Crystal  Case  Theory  Remark  Adsorption energy (negative if bound) [eV]
WCl5 adsorbed on Si(100)-(2×1), with one Cl on each dimer atom  coverage 0.85 per nm², intact  HSE06-D3//r²SCAN+rVV10  not checked against measurements  -0.54
SiHCl3 adsorbed on amorphous SiO2 with 4.1 OH per nm²  coverage 0.69 per nm², intact  ωB97M-V//r²SCAN+rVV10  the same calculation in r2SCAN+rVV10 missed its lab check; one small patch, and a learned potential made the glass; the surface is metastable, as it has a lower form  -0.68